DFT results

Within hybrid DFT (HSE06), C on B's site beside P on N's site in free-standing monolayer h-BN (remark: such sites, shapes and spins missed their lab check) is found to have a Bader charge of the C atom (charge -1) of 0.00 e, a distance from the P atom to its nearest neighbour, C (charge -1) of 1.85 Å and a Bader charge of the P atom (charge -1) of 0.10 e.

An interstitial C atom (C_i) in ferroelectric orthorhombic hafnium oxide was studied in DFT (r2SCAN), where its Bader charge of the C atom (defect charge +4) equals 2.31 e, its Bader charge of the C atom (defect charge +2) equals 1.12 e, its Bader charge of the C atom (defect charge +1) equals 0.57 e, its Bader charge of the C atom (defect charge 0) equals 0.05 e, its Bader charge of the C atom (defect charge -1) equals -0.48 e and its Bader charge of the C atom (defect charge -2) equals -0.97 e.

C substituting for O (C_O) in YAG (YAG) (Ia-3d, no. 230) was studied in DFT (r2SCAN) (remark: this charge state isn't settled), where its Bader charge of the C atom (defect charge +4) equals 1.01 e, its Bader charge of the C atom (defect charge +3) equals 0.28 e, its Bader charge of the C atom (defect charge +2) equals -0.57 e, its Bader charge of the C atom (defect charge +1) equals -1.03 e, its Bader charge of the C atom (defect charge -1) equals -2.08 e and its Bader charge of the C atom (defect charge -2) equals -2.58 e.

Within DFT (r2SCAN), an interstitial C atom (C_i) in gallium arsenide is found to have a Bader charge of the C atom (defect charge +1) of -1.15 e and a Bader charge of the C atom (defect charge -1) of -1.23 e.

C substituting for O (C_O) in cuprite cuprous oxide was studied in DFT (r2SCAN) (remark: this charge state isn't settled), where its Bader charge of the C atom (defect charge 0) equals -0.86 e.

C substituting for O (C_O) in cubic strontium titanate was studied in DFT (r2SCAN), where its Bader charge of the C atom (defect charge +4) equals 1.09 e and its Bader charge of the C atom (defect charge -2) equals -1.65 e.

C substituting for W (C_W) in tungsten trioxide (P21/c, no. 14) was studied in DFT (r2SCAN), where its Bader charge of the C atom (defect charge +2) equals 2.45 e and its Bader charge of the C atom (defect charge -2) equals 2.37 e.